{"formula": "AlN(0001), with three F for every four top Al atoms", "case": "Cl atom (bonded to Al, and to Al of the surface) of intact adsorbed AlMe2Cl, coverage 1.00 per nm²", "xc": "PBEsol ΔSCF on r²SCAN+rVV10 geometries", "remark": "its lab check passed, but had no case like this; the slab has an unscreened polarization field; the slab's own field lowers the top's lines by roughly 0.55 eV against the substrate's; at best metastable, as a reacted form is lower; a bond of the surface opens", "core-level Cl 2p3/2 binding energy (from the vacuum level of the adsorbate-free surface, calibrated to one measured line) [eV]": 206.17}